Calculated properties

SFRO (Sr2FeReO6) (I4/m) by PET-OMat-S (machine-learned potential) -> volume 13 Å³ per atom
Ni2AgSn (Ama2) by GGA-PBEsol -> formation energy 0.0 eV per atom
PbSnS2 (R-3m), substitutional copper impurity at the tin site, 1 in 8 by PET-OMat-S (machine-learned potential) -> substitution energy 0.9 eV
WAlO4 (P-3m1) by HSE06+BSE -> binding energy of the lowest direct exciton 0.913 eV, energy of the lowest bright exciton 3.628 eV, refractive index at 589 nm with excitons 2.106
Co2Rh4Ni5 (P-1) by HSE (remark: doubtful: it includes the strain energy of another functional's geometry) -> formation energy -0.1 eV per atom
Ni8Al (I4/mmm), neutral vacant nickel site (next to 2 Al and 10 Ni), 27-atom cell by GGA-PBEsol -> density of states within about 0.4 eV of the Fermi level 1.480 states/eV per atom, spin polarisation near the Fermi level -35.58 %, net spin moment of the cell 8.037 μB, largest spin moment on one atom 0.471 μB
Sc3Mo4 (I4/mmm), (101) surface, 9.4 Å film by HISS (remark: doubtful: it includes the strain energy of another functional's geometry) -> surface energy 2.2 J/m²
Na3InCl6 (R-3), neutral vacant chlorine site, 30-atom cell by HSE -> computed widest gap near the Fermi level 2.651 eV, computed gap between filled and empty levels 1.230 eV, net spin moment of the cell 1 μB, largest spin moment on one atom 0.388 μB
(10-10) MgLaZn surface (P-62m), 12.7 Å film by MACE-MPA-0 (machine-learned potential) -> surface energy 0.9 J/m²
(100) Ta2AlO6 surface (P4_2/mnm), 7.0 Å film by TASK -> computed band gap 0.0 eV
BaIn2O4 (P2_1/m) by TASK -> onset of strong absorption (10 per μm) 4.826 eV, reflectance at 589 nm 8.779 %, refractive index at 589 nm 1.842, extinction coefficient at 589 nm 0.000, refractive index at 193 nm 2.118, extinction coefficient at 193 nm 0.441
Ca2AuCu (P4/mmm), neutral vacant calcium site, 32-atom cell by GGA-PBEsol -> density of states within about 0.4 eV of the Fermi level 0.619 states/eV per atom
(10-10) Li4SrBi2 surface (R-3m), 6.9 Å film by GGA-PBEsol -> surface energy 0.8 J/m²
PtAl4Ge, (101) slab, about 14 Å thick (on the ordered crystal's own axes), with Tl for the outermost Al by GGA-PBEsol -> density of states within about 0.2 eV of the Fermi level 0.222 states/eV per atom
(100) KNaMoO2F4 surface (P4/nmm), 9.0 Å film by GGA-PBEsol -> surface energy 0.2 J/m²
(10-10) Hf2NbC3 surface (P-3m1), 5.6 Å film by r²SCAN -> mean distance to the nearest neighbour 2.096 Å, distance between the film's outermost nuclei 4.280 Å, shortest distance between two atoms 2.031 Å